Calculated properties

thermal ALD of CoSi2 on Co/Si-terminated CoSi2(110) from Co(tmeda)Cl2, then SiCl4, then H2, doses: 10 Pa for 2 s then 100 Pa for 10 s then 100 Pa for 10 s, with 5 s purges, tmeda: tetramethylethylenediamine by a mean-field microkinetic model on rev-vdW-DF2 (worse than guessing on published processes) (remark: this model missed its lab check; growth from the precursor alone may be false; the model has no sink for the precursor's carbon, so any that stays limits growth; no growth of CoSi2; that may be false, as this functional puts deposition too far uphill; a gap in growth may be false, as a full layer can jam in the model) -> net Co growth per cycle (300 °C) 0.024 atoms/nm², net Si growth per cycle (300 °C) 0.011 atoms/nm²